Q: What does DFT-r2SCAN give for Mg₂₄Tb₅ (I4̄3m, no. 217)?
A: The density is 3.21 g/cm³, the energy above competing phases is 13 meV/atom and the states at Fermi level is 0.61 per eV per atom.

Q: What does DFT-r2SCAN give for Pr8CoV3O16(AsO4)4 (I-42m)?
A: The volume is 14.7 Å³/atom.

Q: What does DFT-r2SCAN give for TaRh6Tl5 (Cmmm)?
A: The density is 14.41 g/cm³, the energy above competing phases is 189 meV/atom, the cohesive energy is 4.29 eV/atom and the states at Fermi level is 0.45 per eV per atom.

Task: estimate the the study of doping limits (r²SCAN, against HSE06's band edges) result for lanthanum diselenide (P2₁/c, no. 14).
Answer: p-type doping limit above the valence-band top -0.59 eV

Task: estimate the r²SCAN+rVV10, against HSE06's band edges result for interstitial H in Ag3VTe4 (P-43m).
Answer: defect's donor level, below the conduction-band bottom 1.08 eV, defect's acceptor level, above the valence-band top 0.41 eV, defect's deepest level, from the nearer band edge 0.41 eV and formation energy of interstitial H⁺ at the valence-band top 1.47 eV

Task: estimate the HSE06+D3 result for HgCdZnS₃HCl (P3m1, no. 156).
Answer: theoretical band gap 1.88 eV

Q: What does DFT-r2SCAN give for the (1 1 0) RhLiSi₂O₆ surface (C2/c, no. 15)?
A: The surface energy is 1.47 J/m2.

Q: What does DFT-r2SCAN give for Au₃Nb₈N₄ (R3m, no. 160)?
A: The magnetic moment is 0.00 μB/atom.

Q: What does r²SCAN+rVV10 give for NbTi₄Sr₅N₁₀ (P4/n, no. 85)?
A: The volume is 14.6 Å³/atom.

Task: estimate the r²SCAN+U result for a neutral oxygen-site vacancy in CoNa₂TeO₆ (R3, no. 146) (O-rich regime).
Answer: formation energy 1.38 eV

Q: What does a search for surface states (r²SCAN+rVV10) give for HgCu₂SiTe₃S (Cm, no. 8) (remark: a learned potential puts a cut that couldn't be used 0.06 J/m² lower; a narrow gap among heavy atoms, without spin-orbit coupling)?
A: The theoretical semilocal surface band gap is 0.22 eV.

Task: estimate the G0W0 with spin-orbit coupling result for Al₂CdSiSb₄ (I4̄2m, no. 121).
Answer: theoretical band gap 1.41 eV